cadmoselite (CdSe), interstitial Cl (Cl$_\text{i}$), dopant-favourable growth limit, μ_Cl − μ_Cl(elemental) = -1.42 eV; r²SCAN+rVV10 with HSE06 band edges (remark: a lower state may be missing; not checked against measurements); ΔE$_{f}$(q = -1) with the Fermi energy at the VBM 2.52 eV
zinc-blende ZnSe (space group F$\bar{4}$3m, #216), interstitial N (N$_\text{i}$), dopant-favourable growth limit, μ_N − μ_N(elemental) = -1.03 eV; r²SCAN with HSE06 band edges (remark: a lower state may be missing; an unsure finite-size correction; not checked against measurements); ΔE$_{f}$(q = -3) with the Fermi energy at the VBM 12.26 eV
wurtzite InN (space group P6$_{3}$mc, #186), Sb-for-In substitution (Sb$_\text{In}$), at chemical potentials of -0.5 eV (Sb) and 0 eV (In) with respect to the elemental reference phases; r²SCAN with HSE06 band edges + a hydrogenic model with r²SCAN's band mass (remark: an unsure finite-size correction; not checked against measurements); ΔE$_{f}$(q = +1) with the Fermi energy at the VBM -0.47 eV; ΔE$_{f}$(q = 0) with the Fermi energy at the VBM 0.21 eV
cubic Dy$_{2}$O$_{3}$, interstitial F (F$_\text{i}$), dopant-favourable growth limit, μ_F − μ_F(elemental) = -3.54 eV; r²SCAN with HSE06 band edges (remark: a lower state may be missing; the guest's 4f shell is frozen; not checked against measurements); ΔE$_{f}$(q = -1) with the Fermi energy at the VBM 2.72 eV; E$_{form}$ (E$_{F}$ at midgap) 0.00 eV